First-principles data

- ordered TiTa0.5Nb0.5Al5Hg in Pmm2, dopants close together: BLYP (remark: doubtful: it includes the strain energy of another functional's geometry) pair binding energy (negative = bound) -0.813 eV
- Bi2 Ge1 Se4 in R-3m: HSE12 calculated energy band gap 1.0 eV
- Al1 Cu1 Ge1 in F-43m: PBEsol DOS within ~0.4 eV of EF 0.260 states/eV per atom
- Se4 Sn3 in R-3m, free-standing 2D crystal, 2 monolayers: r2SCAN (remark: doubtful) DOS within ~0.2 eV of EF 0.414 states/eV per atom
- Ge1 Rh1 Sc2 Si1 in C2/m, (0 0 1)-oriented surface, 8.4 Å thick: PBEsol DOS within ~0.2 eV of EF 0.550 states/eV per atom
- Si6 Ti7 V3 in P-62m, molybdenum atom occupying a vanadium lattice site (Mo(V)), 1/6 substitution: r2SCAN DOS within ~0.4 eV of EF 0.651 states/eV per atom, spin polarisation in the vicinity of the Fermi level 4.42 %, largest single-site spin moment (m_max) 1.300 μ_B
- Sn2Ge5 in Cm, As substituting for Ge (site 3 of 10), 1 in 30: OFR2 DOS within ~0.4 eV of EF 0.125 states/eV per atom
- Ca1 Cu1 La1 Se2 Te1 in Cmcm, lead atom occupying a copper lattice site (Pb(Cu)), 1/6 substitution: r2SCAN a 4.182 Å, b-axis length 14.15 Å, lattice parameter c 11.65 Å, average bond length at the dopant site (4 nearest neighbors) 3.047 Å, change in average atomic volume 2.885 %
- Cl1 Cu1 Se1 Te1 in P21/c, free-standing 2D crystal, 1L: LDA electron effective mass 1.66 m_0
- Ga5 In1 S4 Se2 in Cm, bromine atom occupying a selenium lattice site (Br(Se)) (site 2 of 2), 1/6 substitution: r2SCAN+D4 (remark: doubtful: it includes the strain energy of another functional's geometry) substitution energy 1.5 eV
- Al1 C1 Ta3 in Cmcm, hafnium atom occupying a tantalum lattice site (Hf(Ta)) (15-fold site), with 16.7% hafnium: SG4 DOS within ~0.4 eV of EF 0.418 states/eV per atom
- Ir2 Mg1 Nb2 in P4/mbm, tantalum atom occupying a niobium lattice site (Ta(Nb)), 1/12 substitution: r2SCAN substitution energy -0.1 eV